DFT results

- hafnon (HfSiO4), Si vacancy defect, ground-state configuration in each charge state: hybrid DFT (HSE06) (remark: the supercell may bias an open shell's anisotropy; not checked against measurements) change in formation energy at a hydrostatic volume change of -1.5% (charge -1, Fermi level at the valence band top) 79 meV, change in formation energy at a hydrostatic volume change of +1.5% (charge -1, Fermi level at the valence band top) -112 meV, change in formation energy at -2% biaxial strain in the (001) plane (charge -1, Fermi level at the valence band top) 158 meV, change in formation energy at +2% biaxial strain in the (001) plane (charge -1, Fermi level at the valence band top) -301 meV, change in formation energy at -1% strain under uniaxial stress along [100] in the most favourable orientation (charge -1, Fermi level at the valence band top) 37 meV, change in formation energy at +1% strain under uniaxial stress along [100] in the most favourable orientation (charge -1, Fermi level at the valence band top) -76 meV
- reaction Al(acac)(CH3)2* → Al(acac)(CH3)* + CH3* on Al/Sc-terminated Al3Sc(111), acac: acetylacetonate: optB88-vdW//rev-vdW-DF2 (remark: this method puts whole depositions too far uphill) reaction energy (each species adsorbed separately) 0.00 eV
- Zn-Zr co-doped wurtzite AlN with 25% Zn and 25% Zr on the cation sites, no applied stress, one quasirandom Al24Zn12Zr12N48 supercell, single-domain homogeneous reversal by way of the h-BN-type structure: r²SCAN+rVV10 volume per cation site (at the transition state) 22.82 Å³, c/a ratio (at the transition state) 1.282, calculated band gap (at the transition state) 1.10 eV
- chlorinated monoclinic HfO2(-111), with 2.3 terminal Cl and 6.9 bridging Cl per nm², surface Cl atom (bonded to 2 Hf; 0.5 Å below the surface's top heavy atom; one of 6 alike): PBEsol ΔSCF on r²SCAN+rVV10 geometries (remark: its lab check passed, but had no case like this) core-level Cl 2p3/2 binding energy (from the vacuum level, calibrated to one measured line) 204.95 eV
- scission of surface-bound CCC into surface-bound C2 and a carbon adatom on the Al/Co termination of CoAl(110): rev-vdW-DF2 C-C distance in the transition state (breaking bond) 1.86 Å, magnitude of the transition state's imaginary frequency (rigid slab) 384 cm-1, net Bader charge on the adsorbate in the transition state -2.68 e, zero-point correction to the forward barrier -0.03 eV
- Si(100)-(2×1), with one H on each dimer atom, etch step (*Si)2(*SiH)CH + H(g) → (*Si)2CH2 + *SiH• (H• breaking the C-Si dimer bond, from the C side; C in place of the reacting Si atom), 1.18 nm² cell: HSE06-D3(BJ)//r²SCAN+rVV10 (remark: its k-points omit Γ, so the gap may be too wide) calculated gap of the thin slab with its surface states (before the step) 2.08 eV, highest occupied level of the slab (before the step, relative to vacuum) -5.45 eV, lowest unoccupied level of the slab (before the step, relative to vacuum) -3.37 eV, calculated gap of the thin slab with its surface states (after the step, with any gaseous product gone) 1.65 eV, highest occupied level of the slab (after the step, with any gaseous product gone, relative to vacuum) -5.28 eV, lowest unoccupied level of the slab (after the step, with any gaseous product gone, relative to vacuum) -3.63 eV
- an O vacancy with added NH near the interface of amorphous Al2O3 on bixbyite In2O3(001), 0.1 Å into the amorphous Al2O3 from interface 1: HISS (remark: one site in one model; a nearby site is lower; a lower state of another sort isn't counted; a lower structure may be missing; not checked against measurements) binding energy (positive if bound) relative to a free NH radical (charge +2 before and after) 0.49 eV, binding energy (positive if bound) relative to a free NH radical (Fermi level at the VBM of bixbyite In2O3) 0.49 eV, binding energy (positive if bound) relative to a free NH radical (Fermi level at mid-gap of bixbyite In2O3) 1.41 eV
- alpha-quartz SiO2 [P3221], Cu interstitial defect next to N on the O site, charge +1, spin 1/2, about C1 symmetry, nucleus: Si with 3 O at 1.60 to 1.64 Å and 1 N at 1.68 Å, 2.77 Å from the atom with the most spin, mean of 2 alike: DD-PBE0 on HSE06 geometries net spin on the atom (in its Voronoi cell) 0.002 electrons
- bare Cu(111), reaction WCl5 → WCl4* + Cl* (dissociative adsorption), 0.88 nm² cell: r²SCAN+rVV10 Bader charge of the reacting Cu atom at the transition state 0.15 e, Bader charge of the reacting W atom at the transition state 1.61 e, Bader charge of the reacting Cl atom at the transition state -0.56 e
- wurtzite GaN, Ir interstitial defect, spin state with total moment 0 μB for defect charge +3 and 1 μB for defect charge +2, metastable form of the defect at charge +2: DFT (r2SCAN) (remark: one charge is never the lowest (negative U); such values missed their lab check) relaxation energy (charge +3, from the geometry of charge +2) 1.04 eV, Huang Rhys factor (charge +3, from the geometry of charge +2) 32, effective phonon energy (charge +3, along the +3/+2 configuration coordinate) 30 meV, relaxation energy (charge +2, from the geometry of charge +3) 0.92 eV, Huang Rhys factor (charge +2, from the geometry of charge +3) 31, effective phonon energy (charge +2, along the +3/+2 configuration coordinate) 26 meV
- the gas-phase dissociative ionization e⁻ + InCl2(SMe) → InCl2 + SMe⁺ + 2 e⁻: B2GP-PLYP-D3(BJ)//ωB97X-D3(BJ) (remark: not checked against measurements) thermochemical threshold energy at 0 K 11.91 eV
- corundum (Al2O3), H interstitial defect next to C on the Al site, charge +2, C1 symmetry, local vibrational mode: the highest of 6, mainly a stretch of O-H: DFT (r2SCAN) (remark: may depend on the cell's size and k-points; rough, as the stretch pulls hard on its neighbours) isotope shift of the harmonic wavenumber (D in place of the defect's H) -777.3 cm-1, harmonic H/D wavenumber ratio (D in place of the defect's H) 1.369, isotope shift of the harmonic wavenumber (¹⁸O in place of ¹⁶O at an O 1.01 Å from the defect's H) -9.9 cm-1
- amorphous indium-zinc oxide (2:1 In:Zn), In atom (neighbours O at 2.10, 2.13, 2.15, 2.17, 2.27 and 2.62 Å; nearest metal Zn at 2.76 Å), quenched structure 1, no defects: r²SCAN ΔSCF (remark: not checked against measurements; a learned potential made the glass) core-level In 3d binding-energy shift (relative to its element's mean in the defect-free film) -0.06 eV
- amorphous indium-zinc oxide (1:5 In:Zn), Zn atom (bonded to 3 O and 1 H; to 4 O without the defect; 1.71 Å from the defect) at interstitial H (charge -1; as H on metal; nearest metals Zn at 1.6 Å, Zn at 1.7 Å, Zn at 2.4 Å, Zn at 2.6 Å and Zn at 3.1 Å): DFT (r2SCAN) (remark: not checked against measurements; a learned potential made the glass; usually not the lowest form at this charge; without the cell's charged background, about 0.2 eV higher per unit of positive charge; with the core hole its sign may differ) initial-state Zn 1s binding-energy shift (relative to its element's mean in the defect-free film) 0.65 eV, initial-state Zn 1s binding-energy shift (relative to the same atom without the defect) 0.62 eV
- amorphous Ga-Zn oxide (Ga:Zn = 1:2), O atom (bonded to 1 Ga and 3 Zn; 3.66 Å from the defect) at an O vacancy holding two H (charge 0; as two H on metals; the missing O was bonded to 2 Ga and 1 Zn; nearest metals Ga at 1.8 Å, Zn at 2.0 Å, Zn at 2.5 Å, Zn at 2.6 Å and Zn at 3.5 Å): DFT (r2SCAN) (remark: such values missed their lab check; a learned potential made the glass; includes a lasting rearrangement of the glass; the sign means little, as η is near 1) quadrupole coupling C_Q of ¹⁷O -3.04 MHz, field-gradient asymmetry η 0.92
- F at an interstitial site in amorphous In-Zn oxide (In:Zn = 1:2 at. ratio), site of a threefold-coordinated fluoride anion at charge -1, F–Zn distances of 1.88, 2.26 and 2.30 Å, Fermi energy at the conduction band edge, with respect to ½F2: DD-PBE0 (remark: a learned potential made the glass; not checked against measurements; one site in one model) formation energy (charge -1) -2.86 eV
- Si on Te's site in free-standing monolayer 2H-MoTe2: dielectric-dependent range-separated hybrid r²SCAN (remark: a charge is only barely stable) most stable charge with Fermi level in mid gap 0.00 e, highest stable charge 1 e, lowest stable charge -1 e
- polar Pca2₁ Hf0.5Zr0.5O2 containing Y on 6.25% of cation sites together with compensating O-site vacancies on 1.56% of O sites, in-plane lattice fixed to the polar phase's (001) plane at -2% biaxial strain, most stable orientation of this phase, one Hf15Zr15Y2O63 special quasirandom structure: DFT (PBEsol) (remark: not checked against measurements) energy relative to the polar Pca21 film -23.4 meV per formula unit
- WN [Pm-3m], one F atom captured by the W monovacancy, F with 3 W in its coordination shell, host N pushed out of the lattice sites, energy to create the vacancy included, F supplied by F2 gas, W removed to a pure W reservoir: RPBE on rescaled r²SCAN geometries (remark: not checked against measurements) solution energy (without zero-point energy) 0.02 eV, solution energy (with zero-point energy from r2SCAN) 0.05 eV
- Hf0.5Zr0.5O2 with the monoclinic P21/c structure, B acceptors on 6.25% of the cation sublattice, O-site vacancies (1.56%) providing charge compensation, fully relaxed Hf15Zr15B2O63 supercell, one special quasi-random structure: hybrid DFT (HSE06) (remark: not checked against measurements) calculated band gap (counting any defect levels) 5.48 eV
- low-density non-crystalline InGaZnO4 (mass density 4.75 g/cm³), Zn atom (bonded to 4 O at 1.90 to 2.07 Å), quenched structure 5, no defects: r²SCAN with semicore states (remark: such values missed their lab check; a learned potential made the glass) quadrupole coupling C_Q of ⁶⁷Zn -23.0 MHz
- Zn-Nb co-doped wurtzite GaN with 33.3% Zn and 16.7% Nb on the cation sites, single-domain, fully relaxed Ga24Zn16Nb8N48 supercell, one special quasi-random structure: hybrid DFT (HSE06) (remark: the same calculation in r2SCAN+rVV10 missed its lab check) piezoelectric constant d33 6.8 pm/V, piezoelectric constant d31 -2.5 pm/V, piezoelectric constant d15 -1.8 pm/V, piezoelectric constant d33,f of a clamped film (along c) 4.84 pm/V
- amorphous Si30B8O72 (borosilicate glass, 4 B : 15 Si), reaction Si-O + HF → Si-F + H-O of one molecule with one Si-O bond, one bond chosen as representative, 1.61 Å long, coordination 4 O at the attacked Si and 2 Si at the leaving O, angle at that O 148°: r²SCAN+rVV10 (remark: this method missed its lab check on reaction energies; the glass is a bond-switching model) reaction energy (from the free gas and the empty glass, negative if favourable) 0.17 eV
- Rh(001)/wz-AlN(0001)/Rh(001) heterostructure under short-circuit conditions, single-domain film of 8 cation layers, abrupt interfaces, fcc-Rh coherently strained to the film: r²SCAN+rVV10 (remark: the same calculation in HSE06 missed its lab check) electron barrier (interface that the polarization points away from) 3.30 eV, electron barrier (interface that the polarization points toward) 3.24 eV, hole barrier (interface that the polarization points away from) 1.63 eV, hole barrier (interface that the polarization points toward) 1.69 eV